Simulation summary

When Ba3MgC4N8 (R-3m) is calculated with PET-OMAD-S (machine-learned potential) (remark: doubtful: the cell and its end members may not have kept one structure), the energy of mixing ΔE_mix (reference states: MgCN₂ and BaCN₂, both in space group R3̄m) is 67.78 meV/atom.